Simulation summary

Compound & System & Method & Remark & Result \\
\hline
the aqueous conversion of [Mn(C2H4NO2)(OH)(H2O)3] (distorted octahedral, sextet, ligand bound by 1 amine N and 1 carboxyl O) to [Mn(C2H4NO2)(OH)(H2O)2] (trigonal bipyramidal, sextet, ligand bound by 1 amine N and 1 carboxyl O) & balanced by liquid water; ligand, in any protonation state: glycinate & LC-ωPBE-D3(BJ)/SMD//B3LYP-D4 with no outer waters & not checked against measurements & standard Gibbs energy change at 25 °C -8.0 kJ/mol \\
Bi_2 on a bare (110)-oriented rutile TiO$_{2}$ substrate & lowest-energy geometry found, no chemical reaction with the support & HSE06+D3(BJ)//r2SCAN+rVV10 & the same calculation in r2SCAN+rVV10 missed its lab check; depends on the slab's thickness & binding energy per atom against isolated adatoms (positive if bound) 0.75 eV; energy to detach one atom as an isolated adatom 1.50 eV; binding energy per atom against free atoms (positive if bound) 1.92 eV \\